Computed values

Q: What does r2SCAN+rVV10 give for triclinic CsAgHg$_2$Si$_2$Te$_6$ [No. 2]?
A: The calculated bandgap energy is 1.46 eV.